Simulation summary

We ran DD-PBE0 on HSE06 geometries on the point defect Wᵢ in wurtzite GaN (charge +2, spin 1, about Cs symmetry, nucleus: W with 4 N at 1.96 to 2.54 Å and 1 Ga at 2.38 Å, part of the defect and with the most spin) (remark: transition-metal guests' couplings missed their lab check; much of the isotropic part may be the PAW potential's error; the PAW potential made test molecules' isotropic parts too large; the orbital term is left out, and may be large; the isotropic part lacks core polarization) and found that its isotropic ¹⁸³W hyperfine coupling a is 125 MHz.
We ran r2SCAN+rVV10 on the etch step (*Si)2SiCl2 + Cl(g) → (*Si)SiCl3 + *Si• (Cl• breaking the Si-Si back bond; once the site has reacted with 1 Cl2) on Si(111) with a full layer of Cl, one on each top Si atom (in-plane supercell area: 1.15 nm2) (remark: an adsorbed atom starts beneath the surface; includes the strain of a crowded layer) and found that its Si-Cl distance at the transition state (a bond that the reaction forms) is 2.77 Å, its Si-Si distance at the transition state (a bond that the reaction breaks) is 2.52 Å and its lower bound on the transition state's imaginary frequency is 210 cm-1.
We ran r2SCAN on HSE06 geometries on the (V_Al + Si_Al) complex in w-AlN (charge 0, spin 1, about C1 symmetry, nucleus: Al with 4 N at 1.87 to 1.90 Å, 1.87 Å from the atom with the most spin) (remark: the isotropic part lacks core polarization) and found that its isotropic ²⁷Al hyperfine coupling a is -14.3 MHz and its axial ²⁷Al hyperfine coupling b (A∥ = a + 2b) is 0.38 MHz.
When the transition state of the gas-phase protolysis W(CH3O)Cl4 + CH3OH → W(CH3O)2Cl3 + HCl (doublet path) is calculated with ωB97X-D3(BJ), the magnitude of the imaginary frequency is 599 cm-1, the total Hirshfeld charge on the first reactant's atoms is -0.07 e and the net spin population on the first reactant's atoms is 0.99.
When a Zn atom (bonded to 3 O; to 4 O without the defect; 2.49 Å from the defect) at interstitial H (charge -1; as a hydroxyl; nearest metals Zn at 2.5 Å, Ga at 2.5 Å, Ga at 2.6 Å, Zn at 2.9 Å and Ga at 3.1 Å) in amorphous In-Ga-Zn-O (In:Ga:Zn = 1:2:1) is calculated with LAK on r2SCAN geometries (remark: such values missed their lab check; a learned potential made the glass; it may ionize in a larger cell; metals trap two of the electrons, and in HSE06 such forms are almost never as stable as charge +1; includes a lasting rearrangement of the glass), the quadrupole coupling C_Q of ⁶⁷Zn is 24.2 MHz.
When SiGe (F-43m) at a substitutional S doping level of 7.3×10²⁰ cm⁻³ (Si-site dopant fraction x = 3.12%) (neutral dopants periodically arranged in the ordered alloy, cell fixed to the undoped r2SCAN one, site point group -43m, spin-orbit interaction omitted) is calculated with HSE06 on r2SCAN geometries (remark: not checked against measurements; another form is close in energy, and other methods may prefer it; its carriers are neither clearly free nor bound), the computed mean energy of the impurity band in the gap (above the valence band edge) is 0.86 eV, the computed bottom of the impurity band in the gap (above the valence band edge) is 0.39 eV, the computed top of the impurity band in the gap (above the valence band edge) is 0.96 eV, the filling of the impurity band in the gap is 100 %, the share on S of the impurity band in the gap is 13 % and the share on S's neighbors of the impurity band in the gap is 42 %.
We ran DFT-HSE06 on the point defect Co_In in cubic In₂O₃ (In site, CN = 6 (O), d_avg = 2.18 Å, M = 3 μB (q = +1), 4 μB (q = 0), metastable at q = +1) and found that its transition level above valence band (+1/0) is 0.55 eV and its transition level below conduction band (+1/0) is 2.06 eV.
When the reaction Al(CH3CH(CH2)CH3)(N(CH3)2)* → Al(CH3CH(CH2)CH3)* + N(CH3)2* on Al-terminated D023-ZrAl3(110) is calculated with rev-vdW-DF2, the Al-N distance in the transition state (breaking bond) is 3.11 Å, the magnitude of the transition state's imaginary frequency (rigid slab) is 105 cm-1, the net Bader charge on the adsorbate in the transition state is -0.84 e and the zero-point correction to the forward barrier is -0.05 eV.